Calculated properties

B2GP-PLYP-D3(BJ)//ωB97X-D3(BJ) predicts that the gas-phase dissociative electron attachment e⁻ + Ru(acac) → Ru + acac⁻ (acac: acetylacetonato) (remark: not checked against measurements; a ground state's spin is unsure; an atom's spin-orbit lowering may be too small) has a thermochemical threshold energy at 0 K of 0.57 eV.

PBE0-D3(BJ)//ωB97X-D3(BJ) predicts that the gas-phase dissociative electron attachment e⁻ + IrCp(CO)(CNMe) → Ir(CO)(CNMe)⁻ + Cp (CNMe: methyl isocyanide) (remark: not checked against measurements) has a thermochemical threshold energy at 0 K of 2.39 eV.

PBE0-D3(BJ)//ωB97X-D3(BJ) gives dissociative ionization of gas-phase HfFCl<sub>3</sub> by electron impact to give HfFCl<sub>2</sub>⁺ + Cl + 2e⁻ (remark: not checked against measurements) a thermochemical threshold energy at 0 K of 13.05 eV.

CCSD(T)//ωB97X-D3(BJ) gives the gas-phase dissociative electron attachment e⁻ + SiF2(NEtMe) → SiF2 + NEtMe⁻ (remark: not checked against measurements) a thermochemical threshold energy at 0 K of 1.41 eV.